Computed values

When WTiO4 (Cmmm) (+3% uniaxial strain along [010], other dimensions held) is calculated with PBEsol, the average distance from each atom to its closest neighbor is 1.986 Å, the shortest Ti nearest-neighbour distance is 1.960 Å and the maximum distance from Ti to its first-shell neighbors is 2.071 Å.
We ran PBEsol on wurtzite gallium(III) nitride (+3% shear strain between [1-100] and [0001]) and found that its average distance from each atom to its closest neighbor is 1.941 Å, its shortest Ga nearest-neighbour distance is 1.940 Å and its maximum distance from Ga to its first-shell neighbors is 1.953 Å.
We ran PBEsol on Co1 Cu1 Nb1 (Imma, orthorhombic) (+2.4% uniaxial strain along [001], other dimensions held) and found that its average distance from each atom to its closest neighbor is 2.507 Å, its shortest Cu nearest-neighbour distance is 2.337 Å and its maximum distance from Cu to its first-shell neighbors is 2.413 Å.
We ran PBE on Cd1 Li1 Sn1 (P63/mmc, hexagonal) (on the lattice of LiAuSn) and found that its average distance from each atom to its closest neighbor is 2.850 Å and its ⟨d_NN⟩ (Cd site, 11-fold coordination) is 3.018 Å.
When Au2 Ge1 (Fd-3m, cubic) (on the lattice of Au2Pb) is calculated with PBE, the average distance from each atom to its closest neighbor is 3.030 Å and the ⟨d_NN⟩ (Ge site, 16-fold coordination) is 3.397 Å.
When an ultrathin sheet of ordered Sn0.5Ge0.5Se (+1.5% biaxial strain in its plane) is calculated with rev-vdW-DF2, the average distance from each atom to its closest neighbor is 2.629 Å, the vertical distance between the top and bottom atoms is 8.379 Å, the shortest Sn nearest-neighbour distance is 2.749 Å and the maximum distance from Sn to its first-shell neighbors is 2.818 Å.
We ran PBEsol on In2PAs (Cm) (+1.6% biaxial strain in the (001) plane, other dimensions held) and found that its average distance from each atom to its closest neighbor is 2.594 Å, its shortest As nearest-neighbour distance is 2.630 Å and its maximum distance from As to its first-shell neighbors is 2.670 Å.
When a sheet of GeSe2 (on the lattice of GeS2) is calculated with PBE, the average distance from each atom to its closest neighbor is 2.365 Å, the vertical distance between the top and bottom atoms is 3.166 Å and the ⟨d_NN⟩ (Se site, 2-fold coordination) is 2.365 Å.
We ran rVV10 on lead sulphide (Pnma, orthorhombic) (on the lattice of SnS) and found that its average distance from each atom to its closest neighbor is 2.881 Å and its ⟨d_NN⟩ (Pb site, 3-fold coordination) is 2.922 Å.
We ran PBE on 4H-carborundum (P63mc, hexagonal) (+3% uniaxial strain along [0001], other dimensions held) and found that its average distance from each atom to its closest neighbor is 1.905 Å, its shortest C nearest-neighbour distance is 1.904 Å and its maximum distance from C to its first-shell neighbors is 1.951 Å.
We ran PBE on Fe1 Ni1 Pt2 (P4/mmm, tetragonal) (+1.5% shear strain between [100] and [001]) and found that its average distance from each atom to its closest neighbor is 2.652 Å, its shortest Pt nearest-neighbour distance is 2.652 Å and its maximum distance from Pt to its first-shell neighbors is 2.733 Å.
We ran PBEsol on CoNi3Si4 (Pm) (+3% biaxial strain in the (010) plane, other dimensions held) and found that its average distance from each atom to its closest neighbor is 2.295 Å, its shortest Co nearest-neighbour distance is 2.280 Å and its maximum distance from Co to its first-shell neighbors is 2.387 Å.
When Co3Ni (P2/m) (+1.5% uniaxial strain along [001], other dimensions held) is calculated with PBEsol, the average distance from each atom to its closest neighbor is 2.445 Å, the shortest Ni nearest-neighbour distance is 2.449 Å and the maximum distance from Ni to its first-shell neighbors is 2.481 Å.
We ran PBEsol on LaYGa2O6 (P4/mmm) (on the lattice of LaYAl2O6) and found that its average distance from each atom to its closest neighbor is 2.014 Å and its ⟨d_NN⟩ (Ga site, 6-fold coordination) is 1.864 Å.
We ran PBEsol on C3 Hf3 N1 Ti1 (R3m, rhombohedral) (+1% biaxial strain in the (0001) plane, other dimensions held) and found that its average distance from each atom to its closest neighbor is 2.249 Å, its shortest N nearest-neighbour distance is 2.258 Å and its maximum distance from N to its first-shell neighbors is 2.270 Å.
We ran PBEsol on Co1 Mn1 O7 V2 (C2, monoclinic) (+3% uniaxial strain along [010], other dimensions held) and found that its average distance from each atom to its closest neighbor is 1.788 Å, its shortest O nearest-neighbour distance is 1.695 Å and its maximum distance from O to its first-shell neighbors is 2.231 Å.
We ran PBEsol on As2 B1 Ga1 (R3m, rhombohedral) (+3% biaxial strain in the (0001) plane, other dimensions held) and found that its average distance from each atom to its closest neighbor is 2.209 Å, its shortest Ga nearest-neighbour distance is 2.398 Å and its maximum distance from Ga to its first-shell neighbors is 2.475 Å.
We ran PBEsol on TiSi4C5 (R3m) (+2% biaxial strain in the (0001) plane, other dimensions held) and found that its average distance from each atom to its closest neighbor is 1.918 Å, its shortest C nearest-neighbour distance is 1.892 Å and its maximum distance from C to its first-shell neighbors is 2.067 Å.
We ran PBEsol on Nb1 O6 Zr2 (I4/mmm, tetragonal) (+3.6% biaxial strain in the (110) plane, other dimensions held) and found that its average distance from each atom to its closest neighbor is 2.220 Å, its shortest Zr nearest-neighbour distance is 2.238 Å and its maximum distance from Zr to its first-shell neighbors is 2.242 Å.
When Al1 Ga1 Lu2 O6 (R3, rhombohedral) (on the lattice of In2GaAlO6) is calculated with PBE, the average distance from each atom to its closest neighbor is 1.974 Å and the ⟨d_NN⟩ (Lu site, 6-fold coordination) is 2.251 Å.
We ran PBE on Ni2In-type MnCoGe (+2.4% biaxial strain in the (0001) plane, other dimensions held) and found that its average distance from each atom to its closest neighbor is 2.462 Å, its shortest Mn nearest-neighbour distance is 2.562 Å and its maximum distance from Mn to its first-shell neighbors is 2.731 Å.
We ran PBE on ordered Si0.125Ge0.875 (Pmm2, orthorhombic) (+1.5% shear strain between [100] and [010]) and found that its average distance from each atom to its closest neighbor is 2.465 Å, its shortest Si nearest-neighbour distance is 2.439 Å and its maximum distance from Si to its first-shell neighbors is 2.451 Å.
When an ultrathin sheet of Mo2 Re1 S5 Se1 (+0.8% biaxial strain in its plane) is calculated with PBE, the average distance from each atom to its closest neighbor is 2.415 Å, the vertical distance between the top and bottom atoms is 3.229 Å, the shortest Se nearest-neighbour distance is 2.551 Å and the maximum distance from Se to its first-shell neighbors is 2.553 Å.
When an ultrathin sheet of antimony tritelluride (-0.5% biaxial strain in its plane) is calculated with LDA, the average distance from each atom to its closest neighbor is 2.993 Å, the vertical distance between the top and bottom atoms is 7.357 Å, the shortest Te nearest-neighbour distance is 2.962 Å and the maximum distance from Te to its first-shell neighbors is 3.119 Å.
We ran PBE on Hf1 Nb2 O6 (C2, monoclinic) (on the lattice of HfTi2O6) and found that its average distance from each atom to its closest neighbor is 1.907 Å and its ⟨d_NN⟩ (Nb site, 4-fold coordination) is 1.904 Å.
When ordered SnS0.5Se1.5 (P3m1, trigonal) (on the lattice of W2SSe3) is calculated with r²SCAN+D3(BJ), the average distance from each atom to its closest neighbor is 2.650 Å and the ⟨d_NN⟩ (Sn site, 6-fold coordination) is 2.669 Å.
When Pb1 Ru2 Si1 (P21, monoclinic) (on the lattice of Ru2GeSi) is calculated with PBEsol, the average distance from each atom to its closest neighbor is 2.407 Å and the ⟨d_NN⟩ (Pb site, 13-fold coordination) is 2.757 Å.
We ran PBE+D3(BJ) on 1T-platinum(IV) selenide (P-3m1, trigonal) (-3% biaxial strain in the (0001) plane, other dimensions held) and found that its average distance from each atom to its closest neighbor is 2.496 Å, its shortest Se nearest-neighbour distance is 2.496 Å and its maximum distance from Se to its first-shell neighbors is 2.496 Å.
When an ultrathin sheet of Ge1 Sb2 Se2 Te2 (+2% uniaxial strain in its plane, at right angles to a shortest lattice vector, other dimensions held) is calculated with rVV10, the average distance from each atom to its closest neighbor is 2.909 Å, the vertical distance between the top and bottom atoms is 10.92 Å, the shortest Te nearest-neighbour distance is 3.020 Å and the maximum distance from Te to its first-shell neighbors is 3.222 Å.
When InAgO (P4/mmm) (on the lattice of InNaO) is calculated with PBEsol, the average distance from each atom to its closest neighbor is 2.270 Å and the ⟨d_NN⟩ (Ag site, 4-fold coordination) is 2.366 Å.
When C2 Ta1 Ti1 (R-3m, rhombohedral) (on the lattice of VTaC2) is calculated with PBEsol, the average distance from each atom to its closest neighbor is 2.143 Å and the ⟨d_NN⟩ (Ti site, 6-fold coordination) is 2.134 Å.
We ran r²SCAN+D3(BJ) on S1 Se2 Te1 W2 (Cm, monoclinic) (+3.6% shear strain between [001] and [010]) and found that its average distance from each atom to its closest neighbor is 2.494 Å, its shortest S nearest-neighbour distance is 2.409 Å and its maximum distance from S to its first-shell neighbors is 2.435 Å.